Compound	Symmetry	Case	Method	Result
CmCo2	No. 227	lattice adopted from CmPt2	LDA	magnetic moment 3.00 μB per atom
V2Ga	I4/mmm	-	r2SCAN+D3(BJ)	formation energy -0.26 eV per atom